First-principles data

| crystal | system | method | remark | zero-point correction to the energy of the molecule beside the bond before it reacts (relative to the free gas and the empty glass) [eV] |
|---|---|---|---|---|
| amorphous In2O3 network | reaction In-O + H2 → In-H + H-O of one molecule with one In-O bond, one typical reaction site, bond length 2.11 Å, first shell of the attacked In: 5 O, of the leaving O: 4 In at 99°, 117° and 126° to the bond | r2SCAN+rVV10 | a learned potential made the glass; other bonds change too | 0.21 |
| hydrogenated amorphous carbon (a-C:H) with 36% H (modelled as C96H54) | reaction C=C + HCl → C(Cl)-CH of one molecule with one C=C bond, at one 1.37 Å bond picked for a low product, with the attacked C bonded to 1 H and 2 C, and the double bond's other C to 3 C at angles of 108° and 127° to the bond | r2SCAN+rVV10 | the glass is a bond-switching model; other bonds change too; the molecule is no longer intact at the start | 0.13 |